Calculations on a Ta interstitial in wurtzite gallium nitride [P6_3mc] (net spin 1 μB at charge +2 and 0 μB at charge +1, in a metastable form at charge +1) with r2SCAN + one-dimensional multiphonon theory with HSE06 coupling (remark: the same atoms are lower as another defect; one charge would lose its carrier to a band; one vibration describes it poorly; other routes probably dominate; such values missed their lab check badly, and real capture can be far faster) yield a direct non-radiative multiphonon capture cross-section for electrons at 300 K, defect initially in charge state +2 of 7.7e-18 cm². Calculations on Ru incorporated on the Si sublattice in 4H-silicon carbide (on the hexagonal site of Si, net spin 0 μB at charge 0 and 1 μB at charge -1) with HSE06 + one-dimensional multiphonon theory (remark: such values missed their lab check badly, and real capture can be far faster) yield a direct non-radiative multiphonon capture cross-section for electrons at 300 K, defect initially in charge state 0 of 5.8e-15 cm², a direct non-radiative multiphonon capture cross-section for electrons at 150 K, defect initially in charge state 0 of 8e-15 cm², a direct non-radiative multiphonon capture cross-section for electrons at 450 K, defect initially in charge state 0 of 4.9e-15 cm², a direct multiphonon electron capture coefficient at 300 K for the defect in charge state 0 of 1.1e-07 cm³/s and a local Arrhenius activation energy of the electron-capture cross-section σ_n at about 300 K, trap charge 0 before capture of -0.01 eV. Calculations on a H interstitial paired with a Si antisite on the N site in beta-silicon nitride (on the N site with 3 Si neighbours at a mean 1.74 Å, net spin 1 μB at charge +1 and 0 μB at charge 0) with DD-r2SCAN + one-dimensional multiphonon theory with HSE06 coupling (remark: one charge is never the lowest (negative U); from an extrapolated curve; such values missed their lab check badly, and real capture can be far faster) yield a direct multiphonon-emission cross section for valence-band hole capture at 300 K, q = 0 of 8.7e-17 cm². Calculations on an Al antisite on the N site in wurtzite aluminum nitride [P6_3mc] (net spin 2 μB at charge +2 and 3 μB at charge +1) with HSE06 + one-dimensional multiphonon theory (remark: other routes probably dominate; such values missed their lab check badly, and real capture can be far faster) yield a direct non-radiative multiphonon capture cross-section for electrons at 300 K, defect initially in charge state +2 of 5.3e-20 cm², a direct non-radiative multiphonon capture cross-section for electrons at 150 K, defect initially in charge state +2 of 4.3e-20 cm², a direct non-radiative multiphonon capture cross-section for electrons at 450 K, defect initially in charge state +2 of 1e-19 cm², a direct multiphonon electron capture coefficient at 300 K for the defect in charge state +2 of 1.1e-12 cm³/s and a local Arrhenius activation energy of the electron-capture cross-section σ_n at about 300 K, trap charge +2 before capture of 0.03 eV.